Calculated properties

Q: What does HSE06 give for the (0 0 1) surface of tetragonal Cd$_{2}$GeSiAs$_{4}$ [I$\bar{4}$] (outermost layer a half layer of As, subsurface CdSi, from the bulk band edges)?
A: The ionization potential is 5.44 eV.

Q: What does HSE06 give for the (2 0 $\bar{1}$) surface of monoclinic Sn$_{2}$GeF$_{8}$ [C2/m] (outermost layer F, subsurface F and 2 F, from the bulk band edges)?
A: The ionization potential is 7.91 eV.

Q: What does r²SCAN+U give for the (1 1 $\bar{1}$) surface of monoclinic Ni$_{3}$Se$_{4}$O$_{10}$Cl$_{2}$ [C2/m] (outermost layer Cl, subsurface Ni, from the bulk band edges)?
A: The ionization potential is 6.87 eV.

Q: What does r2SCAN give for the (0001) surface of rhombohedral Cr$_{3}$InMn$_{2}$Se$_{8}$ [R$\bar{3}$m] (outermost layer a half layer of In, subsurface Mn, from the bulk band edges)?
A: The ionization potential is 5.45 eV.

Q: What does r2SCAN give for the (010) surface of AgVTeO5 [P21/c] (ending in Ag (out of AgO) over O (out of AgO), O, V, O, Te, O and O, from the bulk band edges)?
A: The ionization potential is 6.41 eV.

Task: estimate the HSE06 result for the (1 0 0) surface of tetragonal BST 50/50 [P4/mmm] (outermost layer Ti$_{2}$O$_{4}$, subsurface BaSrO$_{2}$, from the bulk band edges).
Answer: ionization potential 7.49 eV

Q: What does r²SCAN+U give for the (1 1 0) surface of monoclinic V$_{3}$Ca$_{2}$O$_{8}$ [C2/m] (outermost layer O, subsurface O and CaV, from the bulk band edges)?
A: The ionization potential is 4.88 eV.

Q: What does r²SCAN+rVV10 give for the (0 0 1) surface of tetragonal Sn$_{2}$CdMgP$_{4}$ [I$\bar{4}$] (outermost layer a half layer of P, subsurface MgSn, from the bulk band edges)?
A: The ionization potential is 5.56 eV.

Q: What does r2SCAN give for the (01-1) surface of CuAuF5 [P-1] (ending in F over F and CuAuF, from the bulk band edges)?
A: The ionization potential is 7.81 eV.

Q: What does HSE06 give for the (11$\bar{2}$0) surface of rhombohedral AlBiO$_{3}$ [R3m] (outermost layer O, subsurface BiAlO, from the bulk band edges)?
A: The ionization potential is 7.03 eV.

Task: estimate the HSE06 result for the (1 0 0) surface of orthorhombic AlBiBa$_{2}$S$_{5}$ [Pnma] (outermost layer S, subsurface Bi, from the bulk band edges).
Answer: ionization potential 6.52 eV

Q: What does r2SCAN give for the (0 0 1) surface of tetragonal AuCu$_{2}$PS$_{4}$ [I$\bar{4}$2m] (outermost layer a half layer of Cu, subsurface 2 S, from the bulk band edges)?
A: The ionization potential is 4.79 eV.